Computed values

Task: estimate the HSE06 ΔSCF on r2SCAN geometries result for a Ga atom (neighbours O at 1.81, 1.81, 1.83 and 1.88 Å; nearest metal Zn at 2.93 Å; 2.37 Å from the defect) at interstitial H (charge +1; as a hydroxyl; nearest metals Ga at 2.4 Å, Ga at 2.5 Å, Ga at 2.5 Å, Zn at 2.6 Å and Zn at 2.7 Å) in a-GaZnO (Ga:Zn = 1:1) (remark: not checked against measurements; a learned potential made the glass; without the cell's charged background, about 0.2 eV higher per unit of positive charge).
Answer: Ga 2p XPS binding energy shift vs. the mean over Ga atoms in the defect-free film 0.47 eV

Task: estimate the r2SCAN+rVV10 result for a wurtzite Al₀.₆₇Sc₀.₃₃N(0001) film sandwiched between two Pt(111) electrodes under short-circuit boundary conditions (8 cation planes thick, ordered alloy with zigzag chains of the rarer cation, at +1% biaxial strain, fcc Pt strained to fit the film, abrupt single-domain model) (remark: not checked against measurements).
Answer: polarisation along the film normal at mid-thickness as a proportion of its bulk value 102 %

Q: What does DFT (r2SCAN) give for a free-standing 0.65 nm thick (0001) film of Os (P63/mmc) (3 atomic layers, 300 K, current along [11-20]) (remark: not checked against measurements)?
A: The ballistic electrical conductance per unit width with a rigid -0.2 eV shift of the Fermi level is 10.2 G₀/nm, the ballistic electrical conductance per unit width with a rigid -0.1 eV shift of the Fermi level is 11.8 G₀/nm, the ballistic electrical conductance per unit width with a rigid +0.1 eV shift of the Fermi level is 12.6 G₀/nm and the ballistic electrical conductance per unit width with a rigid +0.2 eV shift of the Fermi level is 12.7 G₀/nm.

Task: estimate the r2SCAN+rVV10//rev-vdW-DF2 result for surface decomposition of AlH(CH₃)Br* to Al(CH₃)Br* + H* on the Al termination of Al₃Ti(110) (remark: the same calculation in rev-vdW-DF2 missed its lab check).
Answer: activation energy from the adsorbed reactant 0.19 eV and transition-state energy referenced to the vapor-phase reactant -1.83 eV

Task: estimate the PBE0-D3(BJ)//ωB97X-D3(BJ) result for the gas-phase dissociative ionization e⁻ + Ru(EtCp)(CO)2 → Ru(EtCp)(CO)⁺ + CO + 2 e⁻ (remark: not checked against measurements).
Answer: thermochemical threshold at 0 K 8.72 eV

Task: estimate the hybrid DFT (HSE06) result for nitrogen at an interstitial site in monoclinic HfO₂ (total spin moment of 0 μB in the -1 charge state and 1 μB in the -2 charge state) (remark: one charge is never the lowest (negative U); the carrier changes its orbital on the way; one vibration describes it poorly; the host also self-traps holes; such barriers missed their lab check, and real ones can be far lower).
Answer: classical activation energy for hole capture at charge -2, from the CC diagram 0.58 eV

Task: estimate the DFT (r2SCAN) result for lithium on the gallium site in β-Ga₂O₃ (Ga site with 4 O ligands, mean bond length 1.84 Å, net spin moment 1 μB when the charge is -1 and 0 μB when it is -2, metastable geometry at charge -2) (remark: such energies were too low in their lab check).
Answer: Eem for electron capture at q = -1 (vertical, if radiative) 1.29 eV and vertical optical ionization energy, electron to the conduction band, initial charge state -2 2.58 eV

Q: What does RPBE on rescaled rev-vdW-DF2 geometries give for Ru in place of one Si atom in the top plane of the Si-terminated CoSi2(111) surface (Ru relaxes off the site) (remark: the same calculation in rev-vdW-DF2 missed its lab check on pure metals; the thin clean slab is slightly more stable with its upper planes slid)?
A: The formation energy of substitutional Ru on the Si site (referenced to the elemental solids) is 0.02 eV and the ΔE_seg (this site minus the equivalent site at 6.1 Å depth) is -0.29 eV.

Q: What does ωB97M-V//ωB97X-D3(BJ) give for gaseous MoOS (name: oxosulfidomolybdenum) (remark: not checked against measurements)?
A: The VIE is 8.50 eV, the adiabatic IE is 8.34 eV, the electron affinity (vertical) is 2.13 eV, the EA_ad is 2.42 eV and the vertical detachment energy of the anion is 2.64 eV.

Task: estimate the harmonic transition-state theory on r2SCAN+rVV10//rev-vdW-DF2 result for the reaction CuCl* → Cu* + Cl* on Al-terminated θ-CuAl2(001) precovered with 6.8 CH3 per nm² (1.46 nm² surface supercell) (remark: the same calculation in rev-vdW-DF2 missed its lab check on clean surfaces' barriers; the surface itself rearranges; the layer rearranges into a higher form than its reference, and a lower one may exist; an adsorbed state may be short-lived; the saddle has no imaginary mode on a rigid slab).
Answer: log10 of the forward rate constant in s⁻¹ at 200 °C 7.2, log10 of the forward rate constant in s⁻¹ at 300 °C 8.0 and log10 of the forward rate constant in s⁻¹ at 400 °C 8.6

Q: What does r2SCAN+rVV10 give for Mg substitutional at the W site of freestanding single-layer 2H-WS₂ (remark: not checked against measurements)?
A: The formation energy for charge state q = 0, with μ_Mg from hexagonal close-packed Mg and μ_W from body-centered cubic W is 3.17 eV.

Task: estimate the transition-state theory on rev-vdW-DF2//r2SCAN+rVV10 result for MoCl5 adsorbed on a full inhibitor layer of benzenethiol (bound by PhSH + OH* → C6H5S* + H2O; 2.7 per nm²) on amorphous Al₂O₃ with 7.2 OH per 100 Å² of surface (10 Pa gas pressure, 1.11 nm² cell) (remark: not checked against measurements; one patch of a glass that a learned potential made; the slab has a lower form; with estimated vibrations).
Answer: log10 θeq of the intact molecule at 400 °C, neglecting reactions -4.9

Task: estimate the hybrid DFT (HSE06) result for polar orthorhombic (Pca21) Hf0.5Zr0.5O2 with Y on 3.12% of the cation sites, Gd on 3.12% of the cation sites and compensating vacancies on 1.56% of the O sites (stress-free, one quasi-random Hf15Zr15YGdO63 cell) (remark: not checked against measurements).
Answer: direction-averaged optical permittivity 4.49

Q: What does DD-r2SCAN give for tungsten on the hafnium site in monoclinic ordered Hf₀.₅Zr₀.₅O₂ (Pc) (total spin moment of 1 μB in the -3 charge state and 0 μB in the -4 charge state) (remark: the host also self-traps holes; such values missed their lab check)?
A: The emission FWHM at 0 K for hole capture in charge state -4 is 0.41 eV.

Task: estimate the LAK + Boltzmann transport with a constant relaxation time result for Cu3AsS4 (P-43m) (r2SCAN structure) (remark: the same calculation in r2SCAN missed its lab check on Hall coefficients for a constant mean free path; the mean Hall coefficient's sign depends on the scattering that is assumed).
Answer: ordinary low-field Hall coefficient RH at 295 K (negative for electrons) -8.12 ×10⁻¹⁰ m³/C

Task: estimate the rev-vdW-DF2 result for cyclic C(CHCH₃)CHCHCHCH adsorbed on Al-terminated RuAl(100) (remark: this method missed its lab check on binding energies).
Answer: adsorption Gibbs free energy ΔG_ads(T, p) at T = 200 °C and p = 10 Pa, harmonic approximation -1.23 eV, adsorption Gibbs free energy ΔG_ads(T, p) at T = 300 °C and p = 10 Pa, harmonic approximation -0.94 eV and adsorption Gibbs free energy ΔG_ads(T, p) at T = 400 °C and p = 10 Pa, harmonic approximation -0.65 eV